Computed values

PBEsol run on Ga4Al3N7 in R3m finished: formation energy from the elements = -0.66 eV per atom
PBEsol run on Ta5Ga6 in Cmmm, external pressure of 10 GPa finished: average DOS within approximately ±0.4 eV of the Fermi level = 0.418 states/eV per atom
PBEsol run on Al2AgAuO4 in P-6m2 finished: directionally averaged hole effective mass (harmonic mean) = 0.434 m_e, polycrystalline shear modulus in the Voigt-Reuss-Hill approximation = 68.26 GPa, Young's modulus E in the Hill approximation = 182.0 GPa, second-order elastic constant C11 = 309.6 GPa, second-order elastic constant C12 = 93.00 GPa
r2SCAN run on KGaBr6 in P1, constrained to the RbGaBr6 lattice finished: mean distance to the closest neighbouring atom = 2.505 angstrom, ⟨d⟩ from the K site to its 10 NNs = 3.684 angstrom
r2SCAN run on MoFe2Pt3 in P4/mmm finished: average DOS within approximately ±0.2 eV of the Fermi level = 0.544 states/eV per atom, spin polarization ratio near the Fermi energy = -30.63 %, largest on-site spin moment = 3.361 Bohr magnetons
PBEsol+DMFT run on Fe3Ni in Immm, constrained to the Fe3Pt lattice finished: largest screened d-shell local moment in the paramagnetic phase = 2.364 Bohr magnetons, largest unscreened (instantaneous) d-shell local moment = 2.661 Bohr magnetons
PBEsol run on NaTlZn2P2 in P-3m1 finished: lowest zone-center optical phonon frequency (negative if imaginary) = 40.56 cm⁻¹
AM05 run on LiBi3O8 in C2/m (remark: doubtful: it includes the strain energy of another functional's geometry) finished: formation energy from the elements = -0.72 eV per atom
r2SCAN run on MoMnIrGe in F-43m, ε_[001] = +2%, uniaxial (remark: doubtful) finished: atomic volume = 14.1 A^3/atom
r2SCAN run on La2Pd4Al3Si in P-4m2, ε_biax = +2.4% in the (100) plane finished: average DOS within approximately ±0.2 eV of the Fermi level = 0.591 states/eV per atom, strain-induced change in total energy = 10.89 meV atom⁻¹, average in-plane stress (σxx + σyy)/2 (tensile > 0) = 3.713 GPa
r2SCAN run on AlPd3 in Pm-3m finished: atomic volume = 14.5 A^3/atom
PET-OMat-S (machine-learned potential) run on AuPd2CuSn2 in P3m1, ε_[1-100] = +1%, uniaxial finished: atomic volume = 17.6 A^3/atom